Computed values

When rhombohedral intermetallic La12V6Sn (No. 148) is calculated with r²SCAN, the G-modulus is 13 GPa and the Young's modulus of elasticity is 34 GPa.
When triclinic zirconium niobium oxide (ZrNb2O5) (No. 2) is calculated with r2SCAN+rVV10, the mean atomic volume is 12.6 Å3/atom.
When orthorhombic manganese palladium arsenide (MnPdAs) (No. 62) is calculated with r²SCAN, the G-modulus is 24 GPa and the Young's modulus of elasticity is 68 GPa.
When orthorhombic NiCr2GeO6 (No. 62) is calculated with r2SCAN+U, the magnetization M is 0.00 μ_B/atom.
When γ-lithium metaborate is calculated with r²SCAN, the compression modulus is 172 GPa.
When trigonal intermetallic Nb3Fe2Co4Al3 (No. 164) is calculated with GGA-PBEsol, the maximum on-site magnetic moment is 0.82 μB, the magnetic polarization J is 0.31 T, the magnitude of the spin polarization at the Fermi level is 99 % and the energy gain of the FM state over the most stable alternative spin configuration is 20 meV per magnetic atom.
We ran r²SCAN on orthorhombic indium tungsten oxide (In2WO3) (No. 63) (spin polarisation off) and found that its D_calc is 6.54 g/cc, its cohesive energy is 5.02 eV atom⁻¹ and its D(EF) is 0.178 per eV per atom.
We ran r²SCAN on tetragonal copper monoxide (No. 131) and found that its D_calc is 6.14 g/cc, its energy relative to competing phases is 9 meV/atom and its cohesive energy is 4.13 eV atom⁻¹. Experiment gives CuO (C2/c) a cohesive energy of 741 kJ/mol (heats of formation). Experiment gives CuO (tenorite, C2/c) a density of 6.4 g/cm³.
We ran r²SCAN on hexagonal intermetallic MnPdAl (No. 194) and found that its magnetization M is 1.34 μ_B/atom.
When the (11-22) surface of KTlBiF6 (P3) is calculated with r²SCAN, the surface energy γ is 0.35 J/m².
When FeZrF7 (P21) is calculated with r2SCAN+U+rVV10, the D_calc is 4.15 g/cc and the energy relative to competing phases is 21 meV/atom.
We ran r²SCAN on BaFe2S4 (P4/nbm) and found that its D_calc is 3.60 g/cc, its energy relative to competing phases is -54 meV/atom and its cohesive energy is 4.49 eV atom⁻¹.